Calculated properties

crystal & space group & case & functional & remark & ΔE_sub [eV] \\
\hline
Mo1 N5 Ta1 W3 & #156 & substitutional oxygen impurity at the nitrogen site (O_N) (site 1 of 5), 1 in 20 & DFT (r2SCAN) & - & -0.14 \\
Bi1 Mn1 O4 & #65 & substitutional magnesium impurity at the manganese site (Mg_Mn), 1 in 4 & hybrid DFT (HSE06) & doubtful: it includes the strain energy of another functional's geometry & -1.61 \\
La2W3O12 & C2/c & Ru substituting for W (4-fold site), 1 in 6 & r2SCAN+rVV10 & - & 6.41 \\
Ag1 S2 Se1 Y4 & #10 & substitutional tellurium impurity at the sulfur site (Te_S) (site 2 of 2), 1 in 8 & r2SCAN+SOC & doubtful: it includes the strain energy of another functional's geometry & 1.73 \\
Ca3 Ga2 Ge4 & #12 & substitutional aluminum impurity at the germanium site (Al_Ge) (next to 1 Ga and 2 Ge), 1 in 12 & MACE-MPA-0 (machine-learned potential) & - & 0.25 \\
Fe1 Sc1 Si1 & #129 & substitutional osmium impurity at the iron site (Os_Fe), 1 in 8 & SevenNet-0 (machine-learned potential) & - & 0.25 \\
Bi1 Cu4 Ni6 Sn3 & #8 & substitutional antimony impurity at the tin site (Sb_Sn) (8-fold site), 1 in 9 & hybrid DFT (HSE06) & - & -0.16 \\
As1 Hg1 S3 Tl1 & #64 & substitutional silver impurity at the mercury site (Ag_Hg), 1 in 4 & hybrid DFT (HSE06) & doubtful: it includes the strain energy of another functional's geometry & 0.99 \\
Cl1 Gd1 H2 O2 & #11 & substitutional hafnium impurity at the gadolinium site (Hf_Gd), 1 in 4 & DFT (PBEsol) & - & 2.29 \\
Al1 Cu2 Ga1 Sc4 & #166 & substitutional zinc impurity at the aluminum site (Zn_Al), 1 in 4 & r2SCAN+SOC & doubtful: it includes the strain energy of another functional's geometry & 0.20 \\
Ba2 O22 Ti13 & #64 & substitutional carbon impurity at the oxygen site (C_O) (site 5 of 7), 1 in 44 & r2SCAN+D3(BJ)-ATM & - & 4.92 \\
Be1 Cu2 Si1 Te4 & #121 & substitutional manganese impurity at the copper site (Mn_Cu), 1 in 8 & PET-OMat-S+D3(BJ) (machine-learned potential) & - & 0.52 \\
Ca3 Mg4 Sc1 & #123 & substitutional sodium impurity at the calcium site (Na_Ca) (next to 5 Ca, 8 Mg and 1 Sc), 1 in 12 & DFT (PBEsol) & - & 0.59 \\
Cu1 Hf6 Pd1 & #12 & substitutional silver impurity at the copper site (Ag_Cu), 1 in 4 & PET-MAD-S 1.6 (machine-learned potential) & - & 0.36 \\
ZrPdAl5 & P4/mmm & Pt substituting for Pd, 1 in 4 & hybrid DFT (HSE06) & - & -0.68 \\
CdHg2Zn2S5 & R3m & In substituting for Cd, 1 in 4 & DFT (LDA) & - & 0.52 \\
Ag3 Au1 Ba2 Sn4 & #21 & substitutional potassium impurity at the barium site (K_Ba), 1 in 6 & DFT (r2SCAN) & - & 1.73 \\
Al2Te2ClI & Cm & Hg substituting for Al (next to 1 Cl), 1 in 12 & r2SCAN+D3(BJ) & - & 2.82 \\
Al1 Ba2 Ga1 & #160 & substitutional copper impurity at the gallium site (Cu_Ga), 1 in 7 & PET-OMAD-S (machine-learned potential) & - & 0.93 \\
Ba1 Si2 & #191 & substitutional lithium impurity at the silicon site (Li_Si), 1 in 24 & PET-OMat-S (machine-learned potential) & - & -0.60 \\
ferroelectric RDP (RbH₂PO₄) & - & substitutional fluorine impurity at the oxygen site (F_O) (next to 1 H and 1 P), 1 in 16 & DFT (r2SCAN) & - & 3.25 \\
A15 V3Au & Pm-3n & Lu substituting for Au, 1 in 8 & vdW-DF-C09 & doubtful: it includes the strain energy of another functional's geometry & 1.90 \\
Hf1 K2 O6 Po1 & #225 & substitutional tantalum impurity at the hafnium site (Ta_Hf), 1 in 4 & r2SCAN+SOC & - & 0.63 \\
Ge3 La2 Pt1 & #25 & substitutional barium impurity at the lanthanum site (Ba_La) (next to 10 Ge and 2 Pt), 1 in 8 & DFT (PBEsol) & - & 1.01 \\
A15 Cr₃Ir & - & substitutional aluminum impurity at the iridium site (Al_Ir), 1 in 8 & r2SCAN+rVV10+SOC & - & -0.14 \\
As1 Pd4 Sn3 Sr2 & #115 & substitutional silver impurity at the palladium site (Ag_Pd) (site 3 of 3), 1 in 16 & MACE-MPA-0 (machine-learned potential) & - & 0.97 \\
B1 Sc3 Tl1 & #166 & substitutional selenium impurity at the boron site (Se_B), 1 in 7 & DFT (r2SCAN) & - & -2.71 \\
Ag1 Al1 O2 & #33 & substitutional bromine impurity at the oxygen site (Br_O) (2-fold site), 1 in 16 & DFT (PBEsol) & - & 3.04 \\
La1 Mg1 Pt1 & #129 & substitutional gold impurity at the platinum site (Au_Pt), 1 in 8 & DFT (r2SCAN) & - & 0.84 \\
rock-salt BaO & #225 & substitutional hydrogen impurity at the oxygen site (H_O), 1 in 16 & DFT (r2SCAN) & - & 4.84 \\
Pt4 S1 Se6 Te1 & #1 & substitutional nitrogen impurity at the sulfur site (N_S), 1 in 4 & rVV10 & - & 3.51 \\
La1 Mg1 N1 O1 & #29 & substitutional antimony impurity at the magnesium site (Sb_Mg), 1 in 8 & DFT (r2SCAN) & - & 5.02 \\